Q: What does DD-PBE0 on HSE06 geometries give for the complex formed by substitutional carbon on the oxygen site and substitutional calcium on the hafnium site in baddeleyite-type hafnia (charge 0, spin 1, on the O site with 3 Hf at a mean 2.08 Å, about C1 symmetry, nucleus: O with 1 C at 1.33 Å, 2 Hf at 2.11 to 2.80 Å and 1 Ca at 2.25 Å, 1.33 Å from the atom with the most spin)?
A: The isotropic part of the ¹⁷O hyperfine tensor is -11.8 MHz, the electron–nuclear dipolar coupling constant T for ¹⁷O (A∥ = A$_{iso}$ + 2T) is 11.7 MHz, the ¹⁷O NQCC is -6.20 MHz and the net spin within the atom's Voronoi cell is 0.273 electrons.

Q: What does HSE06 ΔSCF on r²SCAN+rVV10 geometries give for a Si atom (in C5H16NSi, which has no bond to the surface; bonded to N and 3 C) of reacted SiMe3(NMe2) (turned into C5H16NSi (with H from the slab, with no bond to the surface)) on α-quartz SiO$_2$(10$\bar{1}$0) with 7.6 vicinal ≡Si-OH per nm² (adsorption density 0.76 nm⁻²) (remark: not checked against measurements; other products may be lower)?
A: The Si 2p3/2 binding energy minus that of Si coordinated by one N and 3 C in gas-phase N-(trimethylsilyl)dimethylamine is 1.46 eV.